With ωB97X-D3(BJ), we obtain for gaseous TeH(NiPr2) (name: (diisopropylamido)hydridotellurium) a Te-H distance (center to ligand) of 1.670 Å, a Te-N distance of 1.995 Å and a H-Te-N angle of 100 degrees.